DFT results

According to r2SCAN+rVV10, a gain peak (mostly the O-H stretch of hydrogen-bonded OH bonded to Si; the lower in wavenumber of 2 such) in the infrared difference spectrum (after less before, reacting groups only, field normal to the surface, 20 cm-1 line width) of the step O-H* + SiMe3(NC4H8) → O-SiMe2(NC4H8)* + CH4 on amorphous SiO2 with 4.1 OH/nm² (1.5 nm² cell) (remark: such values missed their lab check in r2SCAN+rVV10; one small patch, and a learned potential made the glass; the product may have lower forms) has a harmonic vibrational frequency of 2306 cm⁻¹.

At the r²SCAN level, Zn(Ga)-F(i) in GaN (charge -1, Cs symmetry, local vibrational mode: the 2nd highest of 6, mostly of atoms other than the defect's F) (remark: may lie within the host's longitudinal optical band) shows a harmonic frequency of 757 cm⁻¹.

At the GGA-PBEsol level, the band of the umbrella of CH3 bonded to N (mixed with the antisymmetric deformation of CH3 bonded to Si; 2 modes per cell) at the reacting site before the step O-H* + O-SiMe2(NMe2)* → (O)2SiMe2* + HNMe2 (earlier: SiMe2(NMe2)2 binds at O-H and loses NMe2 as HNMe2) on amorphous InGaZnO4 with 6.9 OH/nm² (1.2 nm² cell) (remark: such values missed their lab check in r2SCAN+rVV10; one small patch, and a learned potential made the glass) shows an intensity-weighted band centre (harmonic) of 1373 cm⁻¹.

According to rev-vdW-DF2, the band of the O-H stretch of OH bonded to Hf (one mode per cell) at the reacting site before the step O-H* + TiCl4 → O-TiCl3* + HCl on hydroxylated (-111) face of monoclinic-phase HfO2 with singly coordinated OH at 2.3 nm⁻² and bridging OH at 2.3 nm⁻² (1.3 nm² cell) (remark: such values missed their lab check in r2SCAN+rVV10) has a harmonic vibrational frequency of 3684 cm⁻¹.

According to GGA-PBEsol, the band of the bend of CH bonded to two C and Ru (mixed with the C-C stretch of CH bonded to two C and Ru; the 4th highest in wavenumber of 6 such; one mode per cell) at the reacting site before the step C5H5* → C5H4* + H* (earlier: Cp is adsorbed alone) on clean Ru(0001) (1.0 nm² cell) (remark: such values missed their lab check in r2SCAN+rVV10) has a harmonic vibrational frequency of 934 cm⁻¹.

According to GGA-PBEsol, the band of the O-H stretch of hydrogen-bonded OH bonded to two Al (the higher in wavenumber of 2 such; one mode per cell) at the reacting site after the step O-H* + (O)2MoF4* → (O)3MoF3* + HF (earlier: MoF6 binds at O-H and loses F as HF, then the grafted group loses F as HF to another O-H) on surface-hydroxylated α-Al2O3(0001) with bridge-bonded OH at an areal density of 15.3 nm⁻² (1.4 nm² cell) (remark: such values missed their lab check in r2SCAN+rVV10; the product may have lower forms) has a harmonic vibrational frequency of 3434 cm⁻¹.

According to r2SCAN+rVV10, the band of the bend of CH bonded to two C and Ru (the 2nd highest in wavenumber of 6 such; one mode per cell) at the reacting site after the step RuCp2 → Ru(C5H5)* + C5H5* on bare Mo(110) (1.1 nm² cell) (remark: such values missed their lab check in r2SCAN+rVV10; the product may have lower forms) has a harmonic vibrational frequency of 1278 cm⁻¹ and a harmonic frequency of the deuterated isotopologue (D replacing H) of 1001 cm⁻¹.

At the GGA-PBEsol level, the band of the bend of OH bonded to Mo and Zn (mixed with the Mo-O stretch of OH bonded to Mo and Zn; the lower in wavenumber of 2 such; one mode per cell) at the reacting site after the step O-H* + MoO2Cl2 → O-MoO2Cl* + HCl on hydroxylated (0001) face of wurtzite-phase ZnO with bridging OH at an areal density of 5.6 nm⁻² (1.1 nm² cell) (remark: such values missed their lab check in r2SCAN+rVV10; the slab has an unscreened polarization field; the product may have lower forms) shows a harmonic vibrational frequency of 508 cm⁻¹.

At the GGA-PBEsol level, the band of the symmetric Al-C stretch of CH3 bonded to Al (one mode per cell) at the reacting site after the step Si-H* + AlMe3 → Si-AlMe2* + CH4 on Si(100)-(2×1)-H phase with all dimers doubly occupied as H–Si–Si–H (1.2 nm² cell) (remark: the product may have lower forms) shows a harmonic vibrational frequency of 570 cm⁻¹.

According to PBEsol at r2SCAN's lattice, Be(In)-N(P) in InP (charge +2, Cs symmetry, local vibrational mode: the highest of 9 found about its light atoms, shared by the defect's Be and N) has a harmonic mode frequency ω (64-site supercell, Brillouin zone sampled at one point) of 1150 cm⁻¹.

According to GGA-PBEsol, Se(S)-H(i) in 2H-MoS2 (space group P6_3/mmc) (2H polytype, at the measured lattice, charge +1, C3v symmetry, local vibrational mode: the highest of 2, mainly a stretch of S-H) has a harmonic frequency of 2279 cm⁻¹.

According to HSE06 at r2SCAN's lattice, S(As)-Va(Ga) in GaAs (charge -2, C3v symmetry, local vibrational mode: the only one, 2-fold degenerate) (remark: may lie within the host's longitudinal optical band) has a harmonic mode frequency ω (64-site supercell, Brillouin zone sampled at one point) of 303 cm⁻¹.

According to r2SCAN+rVV10, the band of the symmetric Ir-O stretch of O bonded to two Ir and Ru (one mode per cell) at the reacting site after the step RuCp2 → Ru(C5H5)* + C5H5* on Ir(111), with a quarter layer of O in fcc hollows (2×2) (1.0 nm² cell) (remark: such values missed their lab check in r2SCAN+rVV10; the product may have lower forms) has a harmonic vibrational frequency of 450 cm⁻¹ and a harmonic frequency of the deuterated isotopologue (D replacing H) of 448 cm⁻¹.

According to r²SCAN, Mg(Si)-Ti(Si) in 4H-SiC (4H polytype, charge 0, C1 symmetry, local vibrational mode: the 4th highest of 4, mostly of atoms other than the defect's Mg, in a phonon gap) (remark: its lab check passed, but had no case like this; the ground state's spin is unsure) has a harmonic frequency of 651 cm⁻¹ and a harmonic frequency with ²⁶Mg replacing ²⁴Mg at the defect's Mg site of 651 cm⁻¹.

At the rev-vdW-DF2 level, the band of the symmetric Si-C stretch of CH3 bonded to Si (one mode per cell) at the reacting site after the step SiMe3(NMe2) → SiMe3* + NMe2* on bare buckled-dimer Ge(100)-p(2×2) surface (1.3 nm² cell) (remark: the product may have lower forms) shows a harmonic vibrational frequency of 599 cm⁻¹.

At the rev-vdW-DF2 level, the band of the N-H stretch of NH bonded to two Si (2 modes per cell) at the reacting site after the step N-H* + HfCl4 → N-HfCl3* + HCl on β-Si3N4(10-10) functionalized with NH2 at 4.5/nm² and NH at 4.5/nm² (1.3 nm² cell) (remark: such values missed their lab check in r2SCAN+rVV10; the product may have lower forms) shows an intensity-weighted band centre (harmonic) of 3461 cm⁻¹.